DFT results

B3PW91 run on SrCa2In2As4 (P-1), C2/m order finished: calculated electronic band gap = 1.22 eV
HSE06 hybrid DFT run on Ga2Al4P5As (No. 156) finished: calculated electronic band gap = 2.07 eV